Calculated properties

CdSn₃Te₄ in P4̄3m, #215, cell parameters taken from CdZn₃Te₄
functional: DFT-PBEsol
⟨d_NN⟩: 2.627 Å
mean Sn-site bond distance (CN = 4): 2.707 Å